low-density amorphous InGaZnO$_{4}$ (5.53 g/cm³), Zn atom (bonded to 4 O at 1.93 to 2.14 Å), defect-free, quenched sample 5 by DFT (r2SCAN) (remark: such values missed their lab check; a learned potential made the glass) -> C_Q(⁶⁷Zn) 17.2 MHz, asymmetry parameter of the nuclear quadrupole interaction 0.34